Calculated properties

DFT (LDA) run on InGa2Al2Sb5(11-20) surface (space group R3m, rhombohedral), 4.5-Å-thick slab finished: ionization energy = 5.2 eV